Calculated properties

compound  space group  system  method  calculated band gap [eV]  measured
trigonal Cl$_{6}$Mg$_{2}$Pb  #162  -1.5% isotropic strain within the (0001) plane  RS-DDH  6.18  -
HgIn2O4  Fd-3m  -  HSE06 hybrid DFT  1.66  -
tetragonal GeNbW  #129  -  revTPSS  0.00  -
monoclinic ordered ZnGa$_{0.5}$Al$_{1.5}$O$_{4}$  #8  -  HSE06@PBE  4.28  -
CaZrNb2O8  I-4m2  -  vdW-DF  3.22  -
cubic CTe$_{2}$  #205  -  HSE06 hybrid DFT  1.79  -
orthorhombic Al$_{6}$MoRu$_{2}$  #69  -1% isotropic strain within the (001) plane  DFT (PBEsol)  0.00  -
tetragonal Cu$_{12}$NbTi$_{2}$  #87  under 15 GPa pressure  PBEsol+DMFT  0.00  -
MoCu2B4  Immm  +1.5% uniaxial strain along [010]  r2SCAN meta-GGA  0.00  -
orthorhombic NbNiSi  #74  -  vdW-DF3-opt2  0.00  -
L10 NiPt  P4/mmm  -  DFT-LDA  0.00  Pt0.5Ni0.5 (alloy, disordered fcc, Fm-3m): band gap 0 eV (a metal, no gap)
TiW2S2Se4  P3m1  -  HSE06+D3(BJ)  0.00  -